ordered W$_{0.5}$Mo$_{0.5}$N (Pmc2$_1$), tantalum at the tungsten position (TaW), with 12.5% tantalum | PBEsol | density of states within about 0.4 eV of the Fermi energy: 0.409 states/eV per atom
rocksalt aluminum arsenide, neutral missing arsenic atom (VAs), 54-atom supercell | LAK | density of states within about 0.4 eV of the Fermi energy: 0.254 states/eV per atom
Zr$_3$O (P6$_3$22), neutral missing oxygen atom (VO), 24-atom supercell | LDA | density of states within about 0.4 eV of the Fermi energy: 0.768 states/eV per atom
TaIrCo$_2$ (P4/mmm), gold at the iridium position (AuIr), 1/8 substitution | PBEsol | density of states within about 0.4 eV of the Fermi energy: 0.891 states/eV per atom
KBi2 (Fd-3m), neutral O interstitial, 24-atom cell | PBEsol (remark: doubtful: the k-mesh, or the interpolation on it, may be too coarse) | density of states within about 0.4 eV of the Fermi energy: 0.311 states/eV per atom
WMoCuAl$_5$ (P4/mmm), platinum at the copper position (PtCu), 1/4 substitution | revPBE | density of states within about 0.4 eV of the Fermi energy: 0.284 states/eV per atom
TaMoS4 (P-6m2), under -1.2% of biaxial strain in the (0001) plane | PBE+D3(BJ) | density of states within about 0.4 eV of the Fermi energy: 0.331 states/eV per atom
BaFe$_2$PAs (I4mm), strontium at the barium position (SrBa), 1/5 substitution | BLYP | density of states within about 0.4 eV of the Fermi energy: 0.697 states/eV per atom
CrSi (chromium monosilicide) (P2$_1$3) | optB86b-vdW | density of states within about 0.4 eV of the Fermi energy: 0.996 states/eV per atom
Cd5In3 (P3m1), Mg substituting for Cd (site 4 of 5), 20% Mg | PBE+D3(BJ) | density of states within about 0.4 eV of the Fermi energy: 0.397 states/eV per atom
TiW (Cmmm) | SCAN | density of states within about 0.4 eV of the Fermi energy: 1.196 states/eV per atom
ordered Co$_2$Si$_{0.5}$Ge$_{0.5}$ (Pmc2$_1$) | revPBE | density of states within about 0.4 eV of the Fermi energy: 0.963 states/eV per atom | DOS spin polarization near E$_F$: -11.12 % | largest atomic spin magnetic moment: 0.551 μB
ordered W$_{0.5}$Mo$_{0.5}$Si$_2$ (Imma) | r²SCAN | density of states within about 0.4 eV of the Fermi energy: 0.094 states/eV per atom
LiAg2Ga (Fm-3m), Sn substituting for Ga, 1 in 8 | PBEsol | density of states within about 0.4 eV of the Fermi energy: 0.268 states/eV per atom
C15 MgZn$_2$ (Fd$\bar{3}$m), neutral missing magnesium atom (VMg), 24-atom supercell | rSCAN (remark: doubtful) | density of states within about 0.4 eV of the Fermi energy: 0.268 states/eV per atom
HfTaC$_2$ (P4/mmm), nitrogen at the carbon position (NC) (next to 2 Hf and 4 Ta), with 12.5% nitrogen | r2SCAN+rVV10 | density of states within about 0.4 eV of the Fermi energy: 0.241 states/eV per atom
Hf$_3$SnSe$_8$ (P$\bar{3}$m1) | optB88-vdW | density of states within about 0.4 eV of the Fermi energy: 0.171 states/eV per atom
NbV$_3$O$_8$ (Cmmm), neutral oxygen interstitial (O$_\text{i}$), 24-atom supercell | r²SCAN | density of states within about 0.4 eV of the Fermi energy: 0.196 states/eV per atom | DOS spin polarization near E$_F$: 95.93 % | cell spin magnetic moment: 6 μB | largest atomic spin magnetic moment: 1.258 μB
Ag$_3$Cd (P6$_3$/mmc), neutral missing cadmium atom (VCd), 24-atom supercell | PBEsol (remark: doubtful) | density of states within about 0.4 eV of the Fermi energy: 0.306 states/eV per atom
NbMnSi (P-62m) | PBEsol | density of states within about 0.4 eV of the Fermi energy: 0.758 states/eV per atom | DOS spin polarization near E$_F$: 19.19 % | largest atomic spin magnetic moment: 0.694 μB
MnS (manganese sulfide) (Fm$\bar{3}$m), neutral missing sulfur atom (VS), 32-atom supercell | LDA | density of states within about 0.4 eV of the Fermi energy: 0.836 states/eV per atom | DOS spin polarization near E$_F$: -15.29 % | cell spin magnetic moment: 50.4 μB | largest atomic spin magnetic moment: 3.305 μB
CdI2-type platinum diselenide | LDA | density of states within about 0.4 eV of the Fermi energy: 0.261 states/eV per atom
NbW$_3$S$_7$Se (P3m1), neutral missing sulfur atom (VS) (site 5 of 7), 36-atom supercell | PBE+D3(BJ) | density of states within about 0.4 eV of the Fermi energy: 0.211 states/eV per atom
GeSSe (P$\bar{3}$m1) | r²SCAN | density of states within about 0.4 eV of the Fermi energy: 0.148 states/eV per atom
Si$_2$CGe (Pmm2), neutral missing silicon atom (VSi) (next to 2 C), 32-atom supercell | r²SCAN | density of states within about 0.4 eV of the Fermi energy: 0.171 states/eV per atom
cubic Laves phase SrPd2 (Fd-3m), neutral N interstitial, 24-atom cell | PBE | density of states within about 0.4 eV of the Fermi energy: 0.447 states/eV per atom
Zr$_4$PtPd$_3$Ge$_4$ (Pm) | PBE | density of states within about 0.4 eV of the Fermi energy: 0.325 states/eV per atom
CoNiSi$_4$ (R$\bar{3}$m), neutral missing nickel atom (VNi), 24-atom supercell | r2SCAN+rVV10 | density of states within about 0.4 eV of the Fermi energy: 0.229 states/eV per atom
Li$_2$VWO$_4$ (P$\bar{1}$) | TPSS | density of states within about 0.4 eV of the Fermi energy: 0.361 states/eV per atom
Hf$_7$ZrCN$_7$ (P1) | r²SCAN | density of states within about 0.4 eV of the Fermi energy: 0.220 states/eV per atom
GaAlNAs (P3m1) | r2SCAN+rVV10 | density of states within about 0.4 eV of the Fermi energy: 0.114 states/eV per atom
HfZrCN (P3m1), neutral N vacancy, 36-atom cell | LDA | density of states within about 0.4 eV of the Fermi energy: 0.303 states/eV per atom